{"compound": "Pd5InP", "space_group": "P4/mmm", "system": "r2SCAN-optimized geometry", "method": "HSE06 + Boltzmann transport with a constant relaxation time", "remark": "the same calculation in r2SCAN missed its lab check on Hall coefficients for a constant mean free path; a component's sign depends on the scattering that is assumed", "ordinary Hall coefficient for B ∥ a and ωcτ ≪ 1 at 295 K (RH < 0 for electrons) [×10⁻¹⁰ m³/C]": 2.44, "initial slope dρ_H/dB of the ordinary Hall resistivity at 295 K for B ∥ c (negative if electron-like) [×10⁻¹⁰ m³/C]": 4.62, "direction-averaged ordinary low-field Hall coefficient RH at 295 K (negative for electrons) [×10⁻¹⁰ m³/C]": 3.16}
{"compound": "Si (silicon)", "system": "pair made of a substitutional gallium impurity and a substitutional indium impurity (Ga(Si)–In(Si)), charge -1, spin 1/2, about C3v symmetry, nucleus: In with 3 Si at 2.52 Å and 1 Ga at 2.68 Å, part of the defect, 2.68 Å from the atom with the most spin", "method": "DD-PBE0 on HSE06 geometries", "atomic spin population (Voronoi partitioning) [electrons]": 0.213}
{"compound": "interstitial O in a stack of amorphous HfO2 between Pt(111) electrodes", "system": "1.7 Å from the electrode's outer plane at interface 1, 9.9×10¹³ per cm²", "method": "PBEsol", "remark": "one site in one model; the defect moves or rebonds away from this site; includes a wider rearrangement of the stack; not checked against measurements", "defect formation energy at the electrode Fermi level, referenced to O2 molecules [eV]": -1.42}
{"compound": "aqueous C6H6O3", "system": "singlet, protonated at phenolic O; ligand, in any protonation state: maltolate", "method": "B3LYP-D4/C-PCM with no outer waters", "oxygen–hydrogen bond length for the most positive hydrogen [Å]": 0.978, "zero-point energy (ZPE) [kJ/mol]": 293.5}
{"compound": "bixbyite indium oxide", "space_group": "Ia-3", "system": "ruthenium on the indium site (Ru(In)), charge +2, spin 3/2, on the In site with 6 O at a mean 2.18 Å, about S6 symmetry, nucleus: In with 6 O at 2.10 to 2.33 Å, 3.36 Å from the atom with the most spin, mean of 6 alike", "method": "HSE06", "remark": "the isotropic part lacks core polarization", "smallest-magnitude principal component of the indium-115 hyperfine interaction [MHz]": 25.1, "¹¹⁵In A-tensor principal component (middle in magnitude) [MHz]": 25.9, "A(¹¹⁵In) principal value (largest in magnitude) [MHz]": 33.3}
{"compound": "H2SO4-assisted Si-O hydrolysis step in aqueous etching of SiO2 (modeled by the Si(OH)3-OSiH3 cluster)", "system": "reactants plus 3 explicit H2O, preformed etchant complex conc. 1 M, associative mechanism", "method": "PBE0-D3(BJ)/SMD//B3LYP-D4", "remark": "this method missed its lab check; the change with temperature is unreliable", "log10 of the Eyring rate constant per bond (s⁻¹) at 80 °C and 1 M preassociated etchant": 0.2, "log10 of the Eyring rate constant per bond (s⁻¹) at 160 °C and 1 M preassociated etchant": 0.7}
{"compound": "bare Ru(0001) surface", "system": "surface Ru atom (bonded to H and 9 Ru, and to C of the adsorbate; level with the adsorbate-free surface's top heavy atom; one of 4 alike) beside the adsorbed product of the step ZnEt* → Zn* + Et* (earlier: ZnEt2 dissociates at its bond to Et), coverage 0.99 × 10¹⁴ cm⁻²", "method": "r2SCAN on r2SCAN+rVV10 geometries", "remark": "the product may have lower forms", "initial-state Bader charge of Ru (no core hole) [e]": 0.05, "Bader charge of Ru with the core hole (hole charge included) [e]": -0.23, "initial-state Ru 3d5/2 CLS range over like atoms (max − min) [eV]": 0.07}
{"compound": "adlayer of MeCp on Al/Sc-terminated Al3Sc(111)", "system": "1.16 nm² of surface per periodic cell", "method": "RPBE//rev-vdW-DF2", "remark": "not checked against measurements", "average formation energy per adsorbate at a coverage of 0.9 nm⁻², relative to gas-phase CH4 and H2 [eV]": 6.64, "average formation energy per adsorbate at a coverage of 1.7 nm⁻², relative to gas-phase CH4 and H2 [eV]": 6.79, "average formation energy per adsorbate at a coverage of 2.6 nm⁻², relative to gas-phase CH4 and H2 [eV]": 7.01}
{"compound": "Hf0.5Zr0.5O2 (Pca2₁) doped with Ti at 6.25% of the cation sublattice", "system": "(111) film, equibiaxial strain +3%, one SQS realization, cell contents Hf15Zr15Ti2O64", "method": "r2SCAN+rVV10", "remark": "not checked against measurements", "orientationally averaged ε∞": 4.94}
{"compound": "I⁻ + SnBr2⁺ ion-pair channel of gas-phase SnBr2I under electron impact", "method": "CCSD(T)//ωB97X-D3(BJ)", "remark": "not checked against measurements", "minimum energy thermochemically required for the reaction at 0 K [eV]": 7.37}
{"compound": "alpha-quartz silica", "system": "pair made of a vacant silicon site and interstitial hydrogen (Va(Si)–H(i)), charge 0, spin 1/2, about C1 symmetry, nucleus: O with 1 O at 1.33 Å, part of the defect and with the most spin", "method": "r2SCAN on HSE06 geometries", "remark": "in a test radical the isotropic part was over 25% off the all-electron value", "isotropic ¹⁷O hyperfine constant A_iso [MHz]": -85.9, "anisotropic part b of the ¹⁷O hyperfine interaction (A∥ = a_iso + 2b) [MHz]": -121}
{"compound": "Si0.5Ge0.5(100) with coadsorbed OH (on every dimer Si) and H (on every dimer Ge) in an alternating-side pattern along the row", "system": "etch step (*Ge)2(*GeH)Si(OH) + HF(g) + H2O(g) → (*Ge)2(*GeH)SiF + H2O(g) + H2O(g) (HF replacing OH, with H2O as the proton's relay), Si center, neighbors before reaction O (1.66 Å), Ge (2.39 Å), Ge (2.39 Å) and Ge (2.46 Å), scission of the 1.66 Å bond, 1.22 nm² cell", "method": "r2SCAN+rVV10", "remark": "one random arrangement of the alloy", "change in supercell dipole along the outward surface normal, from the pre-reaction surface to the post-reaction surface free of gaseous products [e Å]": -0.16}
{"compound": "AlN (aluminum nitride)", "system": "osmium on the aluminum site (Os(Al)), charge +1, atom: Al with 4 N at 1.88 to 1.99 Å, 4.7 Å from the defect", "method": "HSE06 ΔSCF on r2SCAN geometries", "remark": "such values missed their lab check, which had only other elements", "Al 2p binding energy shift with respect to the pristine bulk [eV]": 0.69}
{"compound": "S adatom on freestanding monolayer 1T-SnS2", "method": "r2SCAN+rVV10+SOC", "remark": "such values missed their lab check", "(+2/0) charge transition level above the VBM [eV]": 0.31, "(+2/0) charge transition level below the CBM [eV]": 1.64, "position of the +2/0 defect transition level relative to E_vac [eV]": -6.80}
{"compound": "MoP (molybdenum phosphide)", "space_group": "P-6m2", "system": "freestanding 0.84-nm-thick (10-10)-oriented thin film, 6 atomic planes, different top and bottom terminations (top: P), ordered array of 9.7 H adatoms per nm² on the upper surface", "method": "RPBE on rescaled r2SCAN geometries", "remark": "not checked against measurements", "energy of adsorption per hydrogen atom from 1/2 H2, negative when bound, neglecting zero-point vibrations [eV]": -0.20}
{"compound": "reaction TaOI2(g) + e⁻ → TaOI⁺(g) + I(g) + 2e⁻", "method": "PBE0-D3(BJ)//ωB97X-D3(BJ)", "remark": "not checked against measurements", "minimum energy thermochemically required for the reaction at 0 K [eV]": 11.47}
{"compound": "NiSi (nickel monosilicide)", "space_group": "Pnma", "system": "MnP structure with b < a < c, strained uniaxially along the (100) normal, no lateral cell relaxation", "method": "r2SCAN", "bond length d of the most stretched Ni–Ni pair at a tensile strain of 0% [Å]": 2.644, "bond length d of the most stretched Ni–Ni pair at a tensile strain of 1.2% [Å]": 2.673, "bond length d of the most stretched Ni–Ni pair at a tensile strain of 3% [Å]": 2.718, "bond length d of the most stretched Ni–Ni pair at a tensile strain of 6% [Å]": 2.793, "bond length d of the most stretched Ni–Ni pair at a tensile strain of 9% [Å]": 2.868, "bond length d of the most stretched Ni–Ni pair at a tensile strain of 12% [Å]": 2.942}
{"compound": "the gas-phase dissociative ionization e⁻ + TiCl(OMe)3 → Ti(OMe)3 + Cl⁺ + 2 e⁻", "method": "PBE0-D3(BJ)//ωB97X-D3(BJ)", "remark": "not checked against measurements", "minimum energy thermochemically required for the reaction at 0 K [eV]": 17.23}
{"compound": "amorphous InGaZnO4 with a surface OH density of 6.9 nm⁻²", "system": "surface O atom (bonded to H and Ga, and to Ti of the adsorbate; 0.9 Å below the adsorbate-free surface's top heavy atom) beside intact adsorbed Ti(NMe2)4, coverage 0.86 × 10¹⁴ cm⁻²", "method": "r2SCAN on r2SCAN+rVV10 geometries", "remark": "one small patch, and a learned potential made the glass; the surface is metastable, as it has a lower form", "initial-state Bader charge of O (no core hole) [e]": -1.32, "Bader charge of O with the core hole (hole charge included) [e]": -0.83}
{"compound": "the aqueous cleavage of the Si-O bond of Si(OSiH3)F2-OSiH3 (a cluster model of SiO2) by HF", "system": "1 further explicit water, etchant at 1 mol/L, associative path", "method": "ωB97M-V/C-PCM//B3LYP-D4", "remark": "this method missed its lab check; in ωB97M-V/SMD it lies below a neighboring minimum, so is no barrier from that side", "G(TS1) − G(separated reactants) for Si–F bond formation with H transfer at 25 °C [kJ/mol]": 61.9}
{"compound": "gaseous SiFClBr⁺", "system": "singlet, cation of: bromochlorofluorosilyl radical", "method": "ωB97X-D3(BJ)", "Hirshfeld charge q(Si) [e]": 0.72, "Hirshfeld charge q(F) [e]": -0.09, "Hirshfeld charge q(Cl) [e]": 0.14, "Hirshfeld charge q(Br) [e]": 0.23}
{"compound": "HfAl", "space_group": "Cmcm", "system": "Al vacancy", "method": "RPBE + transition-state theory with r2SCAN vibrations", "remark": "the same calculation in r2SCAN missed its lab check on diffusion in compounds", "log10(D_defect,c / cm² s⁻¹) at 300 °C": -10.0}
{"compound": "Al(CH3)Cl on the (321) surface of molybdenum", "method": "rev-vdW-DF2", "remark": "some starts fell apart, so it may be short-lived", "Bader net charge Q_ads [e]": -0.06, "adsorption-induced work function change at a coverage of one adsorbate per 1.11 nm² [eV]": -0.21, "harmonic ν_max of the adsorbate [1/cm]": 2996}
{"compound": "single Cl atom on a freestanding h-BN monolayer with one B vacancy", "method": "transition-state theory on HSE06-D3(BJ) on r2SCAN+rVV10 geometries", "remark": "not checked against measurements; rough, by a factor of ten or more; no tunnelling", "log₁₀(k/s⁻¹) for through-sheet barrier crossing from the landing site at 25 °C": -27.4, "log₁₀(k/s⁻¹) for through-sheet barrier crossing from the landing site at 400 °C": -5.3}